Computed values

With ωB97M-V/SMD//B3LYP-D4 with 12 explicit outer waters, we obtain for the reaction [ZrF(OH)₃(H₂O)₂](aq) ⇌ [ZrF(OH)₄(H₂O)]⁻(aq) + H⁺(aq) (remark: this method missed its lab check; the method's mean absolute error on like measurements is 1.6 log units) a pKa (25 °C) of 4.5 and a ΔG°_rxn(25 °C) of 25.7 kJ mol⁻¹.
With r2SCAN-D4/SMD//B3LYP-D4 with no outer waters and a literature proton hydration energy, we obtain for the reaction [Ru(C₃H₃O₄)(H₂O)₄]²⁺ ⇌ [Ru(C₃H₂O₄)(H₂O)₄]⁺ + H⁺ in aqueous solution (ligand, in any protonation state: malonate) (remark: the same calculation in ωB97M-V/SMD missed its lab check; the method's mean absolute error on like measurements is 4.0 log units) a pKa (25 °C) of -4.4.
With ωB97M-V/SMD//B3LYP-D4 with 12 explicit outer waters, we obtain for the acid dissociation [Ga(C₃H₂O₄)(H₂O)₄]⁺ ⇌ [Ga(C₃H₂O₄)(OH)(H₂O)₃] + H⁺ in water (ligand, in any protonation state: malonate) (remark: this method missed its lab check; the method's mean absolute error on like measurements is 1.6 log units) a pKa (25 °C) of 4.9 and a ΔG°_rxn(25 °C) of 28.1 kJ mol⁻¹.
Calculations on the aqueous equilibrium [Cd(C3H4N2)(H2O)5]²⁺ ⇌ [Cd(C3H3N2)(H2O)5]⁺ + H⁺ (ligand, in any protonation state: pyrazole) with ωB97M-V/SMD//B3LYP-D4 with 12 explicit outer waters plus a DLPNO-CCSD(T) correction found without them (remark: the same calculation in ωB97M-V/SMD missed its lab check; the method's mean absolute error on like measurements is 1.9 log units) yield a pKa (25 °C) of 9.5.
With PBE0-D3(BJ)/SMD//B3LYP-D4 with no outer waters and a literature proton hydration energy, we obtain for the reaction [HfCl₂(OH)₂(H₂O)₂](aq) ⇌ [HfCl₂(OH)₃(H₂O)]⁻(aq) + H⁺(aq) (remark: the same calculation in ωB97M-V/SMD missed its lab check; the method's mean absolute error on like measurements is 4.1 log units) a pKa (25 °C) of 5.1.
Calculations on the reaction [TiCl(OH)(H₂O)₄]²⁺ ⇌ [TiOCl(H₂O)₄]⁺ + H⁺ in aqueous solution with r2SCAN-D4/SMD//B3LYP-D4 with 12 explicit outer waters (remark: the same calculation in ωB97M-V/SMD missed its lab check; the method's mean absolute error on like measurements is 2.6 log units) yield a pKa (25 °C) of -1.9.
With ωB97M-V/C-PCM//B3LYP-D4 with no outer waters and a literature proton hydration energy, we obtain for the aqueous equilibrium [VO(O2)(OH)2]⁻ ⇌ [VO2(O2)(OH)]²⁻ + H⁺ (ligand, in any protonation state: peroxide) (remark: the same calculation in ωB97M-V/SMD missed its lab check) a pKa (25 °C) of 15.5.
With r2SCAN-D4/SMD//B3LYP-D4 with no outer waters and a literature proton hydration energy, we obtain for the aqueous protolysis reaction [Al(NH₂OH)(H₂O)₅]³⁺ ⇄ [Al(NH₂OH)(OH)(H₂O)₄]²⁺ + H⁺ (ligand, in any protonation state: hydroxylamine) (remark: the same calculation in ωB97M-V/SMD missed its lab check; the method's mean absolute error on like measurements is 4.0 log units) a pKa (25 °C) of -2.5.
With LC-ωPBE-D3(BJ)/SMD//B3LYP-D4 with no outer waters and a literature proton hydration energy, we obtain for the aqueous equilibrium [Ir(OH)3(H2O)3] ⇌ [Ir(OH)4(H2O)2]⁻ + H⁺ (remark: the same calculation in ωB97M-V/SMD missed its lab check; the method's mean absolute error on like measurements is 4.1 log units) a pKa (25 °C) of 12.9.
Calculations on the reaction [PO(OH)₃](aq) ⇌ [PO₂(OH)₂]⁻(aq) + H⁺(aq) with ωB97M-V/SMD//B3LYP-D4 with no outer waters and a literature proton hydration energy (remark: this method missed its lab check; the method's mean absolute error on like measurements is 4.1 log units) yield a pKa (25 °C) of -0.6 and a ΔG°_rxn(25 °C) of -3.3 kJ mol⁻¹.
Calculations on the reaction [Ti(OH)(H₂O)₅]²⁺ ⇌ [Ti(OH)₂(H₂O)₄]⁺ + H⁺ in aqueous solution with r2SCAN-D4/SMD//B3LYP-D4 with no outer waters and a literature proton hydration energy (remark: the same calculation in ωB97M-V/SMD missed its lab check; the method's mean absolute error on like measurements is 4.0 log units) yield a pKa (25 °C) of 2.8.
With ωB97M-V/SMD//B3LYP-D4 with 12 explicit outer waters, we obtain for the reaction [Fe(C₄H₅O₆)(H₂O)₄]²⁺ ⇌ [Fe(C₄H₄O₆)(H₂O)₄]⁺ + H⁺ in aqueous solution (ligand, in any protonation state: L-tartrate) (remark: this method missed its lab check; the method's mean absolute error on like measurements is 1.6 log units) a pKa (25 °C) of 1.5 and a ΔG°_rxn(25 °C) of 8.6 kJ mol⁻¹.
With LC-ωPBE-D3(BJ)/SMD//B3LYP-D4 with no outer waters and a literature proton hydration energy, we obtain for the loss of H⁺ and 2 H₂O from [VOCl₂(OH)(H₂O)₂] to form [VO₂Cl₂]⁻ in water (remark: the same calculation in ωB97M-V/SMD missed its lab check; the method's mean absolute error on like measurements is 4.1 log units) a pKa (25 °C) of -8.4.
Calculations on the aqueous equilibrium [Si(C2O4)2(H2O)2] ⇌ [Si(C2O4)2(OH)(H2O)]⁻ + H⁺ (ligand, in any protonation state: oxalate) with PBE0-D3(BJ)/SMD//B3LYP-D4 with 12 explicit outer waters (remark: the same calculation in ωB97M-V/SMD missed its lab check; the method's mean absolute error on like measurements is 2.2 log units) yield a pKa (25 °C) of 2.7.
With r2SCAN-D4/SMD//B3LYP-D4 with no outer waters and a literature proton hydration energy, we obtain for the reaction [AuCl(H₂O)](aq) ⇌ [AuCl(OH)]⁻(aq) + H⁺(aq) (remark: the same calculation in ωB97M-V/SMD missed its lab check; the method's mean absolute error on like measurements is 4.0 log units) a pKa (25 °C) of 5.2.
With ωB97M-V/SMD//B3LYP-D4 with 12 explicit outer waters, we obtain for the aqueous equilibrium [MoOF5]⁻ + H2O ⇌ [MoOF5(OH)]²⁻ + H⁺ (remark: this method missed its lab check; the method's mean absolute error on like measurements is 1.6 log units) a pKa (25 °C) of 8.8 and a ΔG°_rxn(25 °C) of 50.0 kJ mol⁻¹.